Computed values

Formula, Symmetry, System, Theory, Result
calcium gold silicide (CaAu2Si2), I4/mmm, -, DFT (PBEsol), lowest optical phonon at the zone centre (negative if imaginary) 55.60 cm⁻¹
GaInAsSb, R3m, -, DFT (PBEsol), lowest optical phonon at the zone centre (negative if imaginary) 41.77 cm⁻¹
SiGe, R3m, +1% biaxial strain in the (0001) plane, GFN1-xTB (tight binding), lowest optical phonon at the zone centre (negative if imaginary) 72.48 cm⁻¹
Al2CS, R3m, uniaxial strain ∥ [1-100]: +0.5%, DFT (PBEsol), lowest optical phonon at the zone centre (negative if imaginary) 142.7 cm⁻¹
intermetallic Co11Pd3, P3m1, -, EAM (force field), lowest optical phonon at the zone centre (negative if imaginary) 26.67 cm⁻¹
Hf3Sb2S3, P-62m, -, MACE-MPA-0 (machine-learned potential), lowest optical phonon at the zone centre (negative if imaginary) 76.73 cm⁻¹
silver thallium iodide (AgTlI2), I4/mcm, -1% (001) biaxial strain, SevenNet-0 (machine-learned potential), lowest optical phonon at the zone centre (negative if imaginary) 15.31 cm⁻¹
intermetallic CeAl4, I4/mmm, -, DFT (PBEsol), lowest optical phonon at the zone centre (negative if imaginary) 113.5 cm⁻¹
Hf2NbO6, P-3m1, -, SevenNet-l3i5 (machine-learned potential), lowest optical phonon at the zone centre (negative if imaginary) 72.39 cm⁻¹
Mg3Na2P2S, P4/mmm, -1.6% (001) biaxial strain, DFT (PBEsol), lowest optical phonon at the zone centre (negative if imaginary) 91.25 cm⁻¹
1T-titanium diselenide, -, -0.75% (0001) biaxial strain, DFT (LDA), lowest optical phonon at the zone centre (negative if imaginary) 144.2 cm⁻¹
2H-silicon, -, "biaxially strained by +3.6% in the (0001) plane, cell otherwise fixed", spline MEAM (force field), lowest optical phonon at the zone centre (negative if imaginary) 176.9 cm⁻¹
SnSiO4, Pmma, -, SevenNet-l3i5 (machine-learned potential), lowest optical phonon at the zone centre (negative if imaginary) -171.8 cm⁻¹
LiInO2 (lithium indium oxide), P4/mmm, -, rev-vdW-DF2, lowest optical phonon at the zone centre (negative if imaginary) -400.7 cm⁻¹
In2ZnF4, I4/mmm, -, PET-OMat-S (machine-learned potential), lowest optical phonon at the zone centre (negative if imaginary) -63.20 cm⁻¹
PtS2 (platinum disulfide), P-3m1, uniaxial strain ∥ [1-100]: +0.8%, DFT (LDA), lowest optical phonon at the zone centre (negative if imaginary) 294.8 cm⁻¹
tantalum niobium phosphide (TaNbP2), Imm2, +1% (001) biaxial strain, rev-vdW-DF2, lowest optical phonon at the zone centre (negative if imaginary) 153.3 cm⁻¹
LaAuTi2O6, P4/mmm, -, DFT (PBE), lowest optical phonon at the zone centre (negative if imaginary) -78.26 cm⁻¹
half-Heusler titanium cobalt antimonide, F-43m, uniaxial strain ∥ [110]: +1.2%, DFT (r2SCAN), lowest optical phonon at the zone centre (negative if imaginary) 231.8 cm⁻¹; mean electronic relative permittivity 18.52; long-wavelength refractive index (mean over directions) 4.303
tin silicide (SnSi3), P-4m2, -, PET-OMat-S (machine-learned potential), lowest optical phonon at the zone centre (negative if imaginary) 97.60 cm⁻¹
HfSnS4, P2/m, "+3% biaxial strain in the (100) plane, other dimensions held", PBE+D3(BJ), lowest optical phonon at the zone centre (negative if imaginary) 44.38 cm⁻¹
CoCO3 (cobalt carbonate), R-3c, -, CHGNet 0.3.0 (machine-learned potential), lowest optical phonon at the zone centre (negative if imaginary) 67.46 cm⁻¹
α-tin monoxide, -, -1.2% (001) biaxial strain, r2SCAN+D3(BJ), lowest optical phonon at the zone centre (negative if imaginary) 119.7 cm⁻¹
iridium titanium silicide (IrTiSi2), Pmn21, -, PET-OMat-S (machine-learned potential), lowest optical phonon at the zone centre (negative if imaginary) 98.29 cm⁻¹